Crystal; Case; Method; Remark; Quadrupole coupling C_Q of ²H [MHz]; Field-gradient asymmetry η
InGaZnO4 in a low-density amorphous state at 5.24 g/cm³; "H atom (neighbours Ga at 1.59 Å (which has 3 O), Zn at 2.03 Å (3 O); nearest O at 2.82 and 2.86 Å) at an O vacancy holding two H (charge +2; as one H on metal and a hydroxyl; the missing O was bonded to 2 Ga and 1 Zn; nearest metals Ga at 1.8 Å, Zn at 2.0 Å, Ga at 2.7 Å, Zn at 3.1 Å and Zn at 3.6 Å)"; LAK on r²SCAN geometries; "such values missed their lab check, which had only other elements; a learned potential made the glass"; 0.075; 0.16